First-principles data

Task: estimate the HSEsol result for Cu16Cd8ThSi7Te32 [P-42m].
Answer: crystal density 5.99 g/cm3 and formation energy ΔEcp relative to the most competing phases 36 meV/atom

Q: What does r²SCAN+rVV10 give for Al7As5S3 [Pmc21]?
A: The crystal density is 3.20 g/cm3, the formation energy ΔEcp relative to the most competing phases is 27 meV/atom and the cohesive energy (E_coh) is 4.18 eV/atom.

Task: estimate the r2SCAN result for HfIrCuSn [F-43m].
Answer: crystal density 13.78 g/cm3 and cohesive energy (E_coh) 5.65 eV/atom

Q: What does r2SCAN give for CsSc16N16 [I4/mmm]?
A: The crystal density is 4.37 g/cm3, the formation energy ΔEcp relative to the most competing phases is 71 meV/atom, the cohesive energy (E_coh) is 6.34 eV/atom and the N(EF) is 0.08 per eV per atom.